crystal, symmetry, case, theory, compression modulus [GPa]
SrMg2As2O8, P-3, -, PBEsol, 74
orthorhombic Y2S2Se, Immm, cell parameters taken from Bi2S2Se, PET-OMAD-S+D3(BJ) (machine-learned potential), 38